Simulation summary

Formula & System & Functional & Remark & Result \\
\hline
InGaZnO4 (amorphous, quench rate = 3 K/ps) & O atom (bonded to 1 In and 2 Zn; 3.76 Å from the defect) at an O vacancy (charge +2; the missing O was bonded to 2 In, 1 Ga and 1 Zn; nearest metals Zn at 2.0 Å, In at 2.4 Å, Ga at 2.6 Å, In at 2.8 Å and Zn at 3.2 Å) & r2SCAN meta-GGA & such values missed their lab check; a learned potential made the glass & ¹⁷O quadrupole coupling C_Q (eQV_zz/h) 4.20 MHz; ηQ 0.33 \\
amorphous In-Ga-Zn-O (In:Ga:Zn = 3:1:1) & O atom (bonded to 1 In, 2 Ga and 1 Zn at 1.94 to 2.25 Å), quenched, defect-free, sample ID 1 & r²SCAN with semicore states & such values missed their lab check; a learned potential made the glass & ¹⁷O quadrupole coupling C_Q (eQV_zz/h) 1.53 MHz \\
amorphous In-Ga-Zn-O (In:Ga:Zn = 3:1:2) & O atom (bonded to 2 In and 2 Zn at 1.96 to 2.14 Å), quenched, defect-free, sample ID 5 & r2SCAN meta-GGA & such values missed their lab check; a learned potential made the glass & ¹⁷O quadrupole coupling C_Q (eQV_zz/h) -2.27 MHz; ηQ 0.66 \\
amorphous In2O3 & O atom (bonded to 3 In; 3.94 Å from the defect) at interstitial H (charge -1; as H on metal; nearest metals In at 1.8 Å, In at 1.9 Å, In at 2.8 Å, In at 2.9 Å and In at 3.5 Å) & LAK on r²SCAN geometries & such values missed their lab check; a learned potential made the glass; usually not the lowest form at this charge & ¹⁷O quadrupole coupling C_Q (eQV_zz/h) 4.10 MHz \\